Simulation summary

When Co2PdSi6 (space group P-3m1) is calculated with GGA-PBE, the heat of formation is -0.4 eV per atom.
We ran r²SCAN on Mg2GeHfO6 (space group Cc) (remark: doubtful) and found that its harmonic average of the effective mass of holes over crystal directions is 6.887 m_e.
When Cd3Zn2S3Se2 (space group Cm) is calculated with GGA-PBEsol, the CBM effective mass is 0.10 m_e.
We ran GGA-PBE on Mg4SiGe (space group R-3m) (-0.8% biaxial strain in the (0001) plane) and found that its strain energy per atom is 1.143 meV atom⁻¹ and its direction-averaged in-plane stress σip (positive for tension) is -1.036 GPa.